DFT results

TiSiO4 [Cmmm] by rigid-ion Morse (force field) → mean atomic volume 9 Å³/atom
LaLu3Te2SeS [Pm] by PET-OMAD-S (machine-learned potential) → mean atomic volume 25 Å³/atom
BaSrSO [I-4m2] by r2SCAN+rVV10 → mean atomic volume 25 Å³/atom
SnCd3TeSe3 [Fmm2] by PET-OMAD-S (machine-learned potential) → mean atomic volume 24 Å³/atom
HfV2Ag2 [Cmcm] by r2SCAN → mean atomic volume 17 Å³/atom
Zr3Ta2AlC2 [P3m1] by PBEsol → mean atomic volume 16 Å³/atom
Ba2CaMgGe2 [Pmc21] by PET-OMAD-S (machine-learned potential) → mean atomic volume 30 Å³/atom
KHfS2 [R-3m] by r2SCAN → mean atomic volume 22 Å³/atom
Lu4SO7 [Cm] by r2SCAN → mean atomic volume 13 Å³/atom
Ag3AuSn4Sb4 [Pc] by PBEsol → mean atomic volume 24 Å³/atom
SrNiSe2 [Cmcm] by SevenNet-0 (machine-learned potential) (remark: doubtful: it relaxed to a cell whose proportions differ from the given one's by over 8%) → mean atomic volume 25 Å³/atom
MgNi [P63/mmc] by PBEsol → mean atomic volume 14 Å³/atom